Calculated properties

According to SevenNet-0 (machine-learned potential), In2GaAlS6 in R3 (remark: without LO-TO splitting) has a highest zone-center phonon frequency of 334 cm⁻¹.
According to DFT (LDA), a freestanding sheet of BiAsSe2Te (isotropic in-plane strain of -1%) (remark: doubtful) has an electron affinity of 5.16 eV.
At the DFT-PBE level, rhombohedral ZrTa4C5 in R-3m shows a lattice constant a of 3.195 Å, a lattice constant c of 39.18 Å, a density of 12.59 g/cm³, a mean distance to the nearest neighbour of 2.249 Å, a shortest distance from Ta to its first shell of neighbours of 2.239 Å and a longest distance from Ta to its first shell of neighbours of 2.254 Å.
According to DFT-PBEsol, HfSi2 in Fddd has a density of states within about 0.2 eV of the Fermi level of 0.305 states/eV per atom, a shear modulus (Hill average) of 111.2 GPa, a Young's modulus (Hill average) of 266.6 GPa, a Poisson's ratio (Hill average) of 0.199, a longitudinal speed of sound in a polycrystal of 5.981 km/s and a transverse speed of sound in a polycrystal of 3.666 km/s.
At the DFT-PBE level, tetragonal Zr2N in P42/mnm shows a density of states within about 0.2 eV of the Fermi level of 0.496 states/eV per atom, a Drude plasma energy (mean over directions) of 3.927 eV, a Drude plasma energy (in the basal plane) of 3.201 eV, a Drude plasma energy (along c) of 5.077 eV, a resistivity times mean free path, ρλ (mean over directions) of 14.45 10⁻¹⁶ Ω m² and a resistivity times mean free path, ρλ (in the basal plane) of 21.63 10⁻¹⁶ Ω m².
At the PBE+U level, monoclinic CaCr2SnO6 in C2 shows a volume of 12.3 Å³ per atom.
At the r²SCAN+D3(BJ) level, rhombohedral Li4Cd2PbSn in R-3m (remark: doubtful: it includes the strain energy of another functional's geometry) shows a formation energy of -0.33 eV per atom.
At the revPBE level, orthorhombic FePI in Pmn21 ([010] axis strained uniaxially by -2%) shows a lowest optical phonon at the zone centre (negative if imaginary) of 103.4 cm⁻¹.